DFT results

Within r2SCAN shifted to the HSE06 gap, SrCaGeS4 (P21/m) is found to have a refractive index n (λ → ∞) of 2.19, an ε_inf of 4.80, a n(589 nm) of 2.27, an optical anisotropy Δn in the long-wavelength limit of 0.038, a birefringence (λ = 589 nm) of 0.035 and a νd of 20. V5Mo4Ni (P4/mmm) was studied in r2SCAN, where its density of states at the Fermi level equals 0.73 per eV per atom. Cr2Ni9Ge (P4/mmm) was studied in r2SCAN, where its imaginary part of the interband dielectric function at 3 eV equals 16 and its imaginary part of the interband dielectric function at 5 eV equals 6.2. Zr6ON5 (C2/m) was studied in r2SCAN, where its V/N equals 12.1 Å3/atom. Ba5P2OSe (Cmc21) was studied in r2SCAN+rVV10, where its number of 4p electrons per selenium atom in filled states equals 5.3 and its band center ε_4p − E_VBM of occupied Se states equals -2.47 eV. Within r2SCAN+rVV10, HgMnTe2 (R3m) is found to have a formation energy from the elements of -0.26 eV atom⁻¹. Within HSE06, SrLa2RhO6 (P21/c) is found to have a calculated band-gap energy of 1.72 eV. CaCd2Sb2 (P-3m1) was studied in r2SCAN+rVV10, where its ratio of bulk to shear moduli (K/G) equals 2.01, its longitudinal wave velocity equals 3.61 km/s, its shear wave velocity equals 1.98 km/s, its vm equals 2.20 km/s, its θ_Debye equals 215 K and its lower limit of lattice thermal conductivity equals 0.45 W/m·K. Sm6NiBr10 (P-1) was studied in r2SCAN+rVV10, where its hole effective mass mh* at 9° from [001] equals 0.85 m_0, its m*h (18° off [1−10]) equals 2.1 m_0 and its m*h (15° off [111]) equals 3.9 m_0. Within r2SCAN+rVV10, C6H12N2O8 (P21/c) is found to have a m*_DOS (electrons) of 8.5 m_0, an effective density of states in the conduction band at 300 K of 6.2e+20 cm^-3, a spacing of the two lowest CBs of 0.00 eV, a mh* of 42 m_0, a hole DOS mass mdh of 23 m_0 and an effective density of states at the valence band edge at 300 K of 2.8e+21 cm^-3. Within r2SCAN+rVV10, La4PSe3 (I4/mmm) is found to have a compression modulus of 77 GPa. Within r2SCAN, Hf2Co2Sn (P4/mbm) is found to have a largest sphere-integrated spin magnetisation of 1.38 Bohr magnetons, an average spin splitting in the highest 1 eV of occupied states of 0.072 eV, an average spin splitting within 1 eV above the conduction band minimum of 0.074 eV, a largest transport spin polarization of 23 % and a total energy of the lowest non-AM ordering minus that of the lowest AM ordering of 36 meV per magnetic atom. dibismuth trisulfate (Bi2(SO4)3) (R-3c) was studied in r2SCAN, where its V/N equals 17.4 Å3/atom. Within r2SCAN+U, Li2CuFeO4 (P2/m) is found to have a formation energy from the elements of -1.62 eV atom⁻¹. Within r2SCAN, La2PtIn3 (P63/mmc) is found to have a Re(ε) at 633 nm of -0.11 and an imaginary dielectric function ε2(633 nm) of 25. Within r2SCAN, TiTa6Nb (Amm2) is found to have a density of states at the Fermi level of 1.39 per eV per atom.